1. PtGe2 contact on InGaAs2(110): r2SCAN with HSE06 band edges (remark: this method failed a lab check: a barrier's change between two contacts on one III–V crystal; this method failed a lab check: a barrier's change between two nitrides or other such compounds on Si or Ge) ΦBn 0.19 eV, ΦBp 0.33 eV
2. In(101) on BaO-ended BaSnO3(001) (cubic perovskite structure): r2SCAN+rVV10 with HSE06 band edges ΦBn -0.64 eV
3. ML InSe/Nb(110): r2SCAN+rVV10 with HSE06 band edges (remark: the sheet didn't stay whole; this method failed a lab check: a barrier's change between two contacts, against spectra) ΦBn 0.955 eV, ΦBp 1.457 eV
4. NdGa2(0001)/InSe(0001) (P-6m2) Schottky contact: r2SCAN+rVV10 with HSE06 band edges (remark: this method failed a lab check: a barrier's change between two metals on one substrate; 4f levels left out) ΦBn 0.60 eV, ΦBp 0.50 eV
5. P-6m2 WN(10-12) on I-42m Cu2CdSnS4(001): r2SCAN+rVV10 with HSE06 band edges (remark: this method failed a lab check: a barrier's change between two metals on one substrate) ΦBn 0.40 eV, ΦBp 0.67 eV
6. Cr(110)/TiS2(0001) Schottky contact: r2SCAN+rVV10 with HSE06 band edges (remark: this method failed a lab check: a barrier's change between two metals on one substrate) ΦBn 0.23 eV, ΦBp 0.38 eV
7. ZrCo contact on ZnO(0001): r2SCAN with HSE06 band edges (remark: this method failed its lab check) ΦBn -0.77 eV, ΦBp 3.27 eV
8. ML PdSe2/NiSi2(111): r2SCAN+rVV10 with HSE06 band edges (remark: the sheet didn't stay whole; this method failed a lab check: a barrier's change between two contacts, against spectra) ΦBn 0.962 eV, ΦBp 1.283 eV